Computed values

formula, symmetry, case, method, remark, surface energy [J m-2]
La3AuAl3Si2, P-62m, "(10-10) surface plane, 18.7 Å film", r2SCAN+SOC, doubtful: it includes the strain energy of another functional's geometry, 0.90